crystal & case & functional & remark & principal ²⁵Mg hyperfine value (smallest in size) [MHz] & principal ²⁵Mg hyperfine value (middle in size) [MHz] & principal ²⁵Mg hyperfine value (largest in size) [MHz] \\
\hline
B1 MgO & technetium at the magnesium position, charge 0, spin 1/2, about D4h symmetry, nucleus: Mg with 6 O at 2.09 to 2.12 Å, 2.99 Å from the atom with the most spin, mean of 4 alike & HSE06 hybrid DFT & the isotropic part lacks core polarization & -0.04 & -0.05 & -0.51 \\
ferroelectric orthorhombic HfO$_{2}$ & magnesium at the hafnium position, charge -1, spin 1/2, about C1 symmetry, nucleus: Mg with 6 O at 2.10 to 2.22 Å, part of the defect, 2.11 Å from the atom with the most spin & HSE06 hybrid DFT & this charge is never the stable one; the electron may be partly the host's own; the isotropic part lacks core polarization & 2.14 & 2.89 & 2.90 \\